Simulation summary

Neutral Hf on the Fe site (Hf_{Fe}) in orthorhombic HfFeIn5 (Pmmm) (calculated in a cell of 28 atoms) was studied in HSE, where its electronic DOS in a window of about ±0.4 eV centered on the Fermi energy equals 0.353 states/eV per atom, its spin polarization near E_F equals -6.75 %, its total magnetization of the cell equals 2.471 μ_B and its highest spin magnetic moment among all atomic sites equals 2.805 μ_B. the tetragonal NbCu2(1 0 0) surface (I4/mmm) (5.4 Å slab) was studied in r2SCAN+SOC, where its electronic DOS in a window of about ±0.2 eV centered on the Fermi energy equals 1.262 states/eV per atom. Pt substituting for Ni in L12 Ni3Fe (Pm-3m) (1 in 24) was studied in r²SCAN, where its electronic DOS in a window of about ±0.4 eV centered on the Fermi energy equals 0.613 states/eV per atom, its spin polarization near E_F equals -56.73 %, its total magnetization of the cell equals 42.26 μ_B and its highest spin magnetic moment among all atomic sites equals 3.237 μ_B. Within HSE, the orthorhombic Ta2NbAsP2(0 1 0) surface (Amm2) (14.9 Å slab) is found to have a calculated band gap E_g of 0.00 eV.